We ran r2SCAN+rVV10 with HSE06 band edges on CdPSe$_3$/In2Se3-oct bilayer and found that its electron barrier from the lower sheet into the upper is 1.492 eV. We ran r2SCAN+rVV10 with HSE06 band edges on HfNI on phosphorene and found that its electron barrier from the lower sheet into the upper is -0.052 eV. We ran r2SCAN+rVV10 with HSE06 band edges on PdS2 on MoSeS and found that its electron barrier from the lower sheet into the upper is 0.333 eV. When GaSe/GaGeTe bilayer is calculated with r2SCAN+rVV10 with HSE06 band edges, the electron barrier from the lower sheet into the upper is 0.348 eV. When GaSe on MoTeS is calculated with r2SCAN+rVV10 with HSE06 band edges, the electron barrier from the lower sheet into the upper is 1.357 eV. We ran r2SCAN+rVV10 with HSE06 band edges on SnSe2 on MoSi2N4 and found that its electron barrier from the lower sheet into the upper is -1.450 eV. We ran r2SCAN+rVV10 with HSE06 band edges on MoSeS/In2Se3-oct bilayer and found that its electron barrier from the lower sheet into the upper is 0.948 eV. We ran r2SCAN+rVV10 with HSE06 band edges on HfNI/HfSSe bilayer and found that its electron barrier from the lower sheet into the upper is 0.912 eV. We ran r2SCAN+rVV10 with HSE06 band edges on ZrSeS/MoSe$_2$ bilayer and found that its electron barrier from the lower sheet into the upper is -1.015 eV. We ran r2SCAN+rVV10 with HSE06 band edges on phosphorene/MoSi$_2$N$_4$ bilayer and found that its electron barrier from the lower sheet into the upper is -0.232 eV. When WSeTe on WSSe is calculated with r2SCAN+rVV10 with HSE06 band edges, the electron barrier from the lower sheet into the upper is 0.138 eV. We ran r2SCAN+rVV10 with HSE06 band edges on WSi$_2$N$_4$/MoSeS bilayer and found that its electron barrier from the lower sheet into the upper is 1.407 eV. When WTe$_2$/WSTe bilayer is calculated with r2SCAN+rVV10 with HSE06 band edges, the electron barrier from the lower sheet into the upper is -0.585 eV. When MgPSe$_3$/SnSe$_2$ bilayer is calculated with r2SCAN+rVV10 with HSE06 band edges, the electron barrier from the lower sheet into the upper is 1.469 eV. We ran r2SCAN+rVV10 with HSE06 band edges on MoTeS on phosphorene and found that its electron barrier from the lower sheet into the upper is -0.871 eV. When HfS$_2$/SbI$_3$ bilayer is calculated with r2SCAN+rVV10 with HSE06 band edges, the electron barrier from the lower sheet into the upper is -0.823 eV. When InSe/GeH bilayer is calculated with r2SCAN+rVV10 with HSE06 band edges, the electron barrier from the lower sheet into the upper is -0.911 eV. When GeSe on Sb2Te2Se is calculated with r2SCAN+rVV10 with HSE06 band edges, the electron barrier from the lower sheet into the upper is 1.264 eV. When W$_{0.5}$Mo$_{0.5}$Te$_2$/MoSeS bilayer is calculated with r2SCAN+rVV10 with HSE06 band edges, the electron barrier from the lower sheet into the upper is 0.630 eV. We ran r2SCAN+rVV10 with HSE06 band edges on PtSeS on WSTe (remark: unreliable, as it has next to no gap) and found that its electron barrier from the lower sheet into the upper is -1.151 eV. When MoS$_2$/MoSi$_2$N$_4$ bilayer is calculated with r2SCAN+rVV10 with HSE06 band edges, the electron barrier from the lower sheet into the upper is -0.567 eV. We ran r2SCAN+rVV10 with HSE06 band edges on PtSeS/MoTeSe bilayer and found that its electron barrier from the lower sheet into the upper is -0.367 eV. When W$_{0.5}$Mo$_{0.5}$S$_2$/MoS$_2$ bilayer is calculated with r2SCAN+rVV10 with HSE06 band edges, the electron barrier from the lower sheet into the upper is 0.162 eV. We ran r2SCAN+rVV10 with HSE06 band edges on ZrSSe/WS$_2$ bilayer and found that its electron barrier from the lower sheet into the upper is -1.110 eV. We ran r2SCAN+rVV10 with HSE06 band edges on WTeS/MoTeSe bilayer and found that its electron barrier from the lower sheet into the upper is -0.179 eV. When GaSe/PdSe$_2$ bilayer is calculated with r2SCAN+rVV10 with HSE06 band edges, the electron barrier from the lower sheet into the upper is 0.300 eV. When SnSe$_2$/SnS$_2$ bilayer is calculated with r2SCAN+rVV10 with HSE06 band edges, the electron barrier from the lower sheet into the upper is -0.135 eV. When In2Se3-tet/W$_{0.5}$Mo$_{0.5}$Te$_2$ bilayer is calculated with r2SCAN+rVV10 with HSE06 band edges, the electron barrier from the lower sheet into the upper is -0.331 eV. We ran r2SCAN+rVV10 with HSE06 band edges on ZrSe3 on HfS2 and found that its electron barrier from the lower sheet into the upper is 0.264 eV. When ZrSeS/PtSeS bilayer is calculated with r2SCAN+rVV10 with HSE06 band edges, the electron barrier from the lower sheet into the upper is -0.268 eV. When GeI$_2$/PdS$_2$ bilayer is calculated with r2SCAN+rVV10 with HSE06 band edges, the electron barrier from the lower sheet into the upper is 0.371 eV. When MgAl$_2$S$_4$/HfNBr bilayer is calculated with r2SCAN+rVV10 with HSE06 band edges, the electron barrier from the lower sheet into the upper is 1.098 eV.